First-principles data

formula & system & theory & remark & result \\
\hline
amorphous In-Zn oxide (In:Zn = 1:5) & Zn atom (bonded to 5 O; 3.38 Å from the defect) at interstitial H (charge -1; as H on metal; nearest metals Zn at 1.6 Å, Zn at 1.9 Å, Zn at 2.1 Å, Zn at 3.0 Å and Zn at 3.1 Å) & HSE06 on r2SCAN geometries & such values missed their lab check; a learned potential made the glass; usually not the lowest form at this charge & ⁶⁷Zn quadrupole coupling constant (C_Q) 9.0 MHz \\
amorphous gallium-zinc oxide (1:5 Ga:Zn) & Zn atom (neighbours O at 1.89, 1.97 and 2.12 Å; H at 1.62 Å; nearest metal Zn at 2.77 Å; 1.62 Å from the defect) at interstitial H (charge -1; as H on metal; nearest metals Zn at 1.6 Å, Zn at 1.8 Å, Zn at 3.0 Å, Zn at 3.0 Å and Zn at 3.2 Å) & r²SCAN & such values missed their lab check; a learned potential made the glass; usually not the lowest form at this charge & ⁶⁷Zn quadrupole coupling constant (C_Q) 39.8 MHz; EFG asymmetry parameter η 0.32 \\
amorphous indium-zinc oxide (1:2 In:Zn) & Zn atom (bonded to 5 O; 2.42 Å from the defect) at an O vacancy holding two H (charge +2; as one H on metal and a hydroxyl; the missing O was bonded to 2 In and 1 Zn; nearest metals Zn at 1.9 Å, In at 2.0 Å, In at 2.0 Å, In at 3.2 Å and Zn at 3.9 Å) & LAK on r2SCAN geometries & such values missed their lab check; a learned potential made the glass & ⁶⁷Zn quadrupole coupling constant (C_Q) -15.2 MHz \\
amorphous In-Ga-Zn oxide (In:Ga:Zn = 1:3:6) & Zn atom (bonded to 3 O; to 4 O without the defect; 2.38 Å from the defect) at interstitial H (charge -1; as a hydroxyl; nearest metals Zn at 2.2 Å, Zn at 2.4 Å, Ga at 2.4 Å, Zn at 2.7 Å and Zn at 2.8 Å) & HSE06 on r2SCAN geometries & such values missed their lab check; a learned potential made the glass; metals trap two of the electrons, and in HSE06 such forms are almost never as stable as charge +1; includes a lasting rearrangement of the glass & ⁶⁷Zn quadrupole coupling constant (C_Q) 20.6 MHz \\
amorphous gallium-zinc oxide (1:2 Ga:Zn) & Zn atom (bonded to 4 O; 3.54 Å from the defect) at an O vacancy (charge +2; the missing O was bonded to 1 Ga and 3 Zn; nearest metals Ga at 1.8 Å, Zn at 2.2 Å, Zn at 2.3 Å, Zn at 2.3 Å and Zn at 3.1 Å) & LAK on r2SCAN geometries & such values missed their lab check; a learned potential made the glass & ⁶⁷Zn quadrupole coupling constant (C_Q) -27.9 MHz \\